InGa2Al3Te6, sheet by revPBE (remark: doubtful: it includes the strain energy of another functional's geometry) -> ΔE_mix vs. isostructural 2D GaAlTe2 and 2D InAlTe2 -0.837 meV/atom
wurtzite InP [P6_3mc], (11-20) face, thickness t = 6.3 Å by GGA-PBE -> ionization potential (IP) 5.5 eV [observed: InP (F-43m): ionisation energy = 5.7 eV (photoemission threshold)]